Calculated properties

Within a hydrogen-like model (on r2SCAN's band mass), lithium at an interstitial site (Li_i) in orthorhombic BaMg2O3 in Immm, #71 (remark: a hydrogen-like estimate) is found to have a donor CTL below the CB minimum of 0.03 eV and a depth ΔE of the deepest defect level from the closer of Ec and Ev of 0.03 eV.